formula; symmetry; theory; result; experimental value
NaNdP4O12; #14; DFT (r2SCAN); "modulus of rigidity 35.0 GPa; Young's modulus (Y) 85.3 GPa; Poisson ratio 0.22; ρ 3.40 g/cm^3; bulk modulus (K) 49.9 GPa; universal anisotropic index 0.31"; density 3.45 g/cm³
ScMgZn; #189; DFT (r2SCAN); "bare Drude plasma energy 3.33 eV; lowest bare plasma energy over all polarisations 2.44 eV; lowest bulk plasmon energy 4.21 eV; photon-energy span of the clear window above the plasmon 0.00 eV; plasmonic quality factor −ε1/ε2 at 633 nm 0.68; solar absorptance αs (opaque) 36 %"; -